PBEsol ΔSCF on r2SCAN geometries run on TaN(001)/a-Al2O3/TaN(001) stack, Al atom (bonded to 6 O at 1.83 to 2.06 Å; 5.4 Å into the amorphous Al2O3 from the electrode's outer plane) in a stack (remark: atoms' shifts narrowly missed their lab check; one small model of the interface; the stack has a lower, rebuilt form; the oxide's binding energies are probably too high) finished: core-level Al 2p binding energy (from the Fermi level, calibrated to one measured line) = 76.41 eV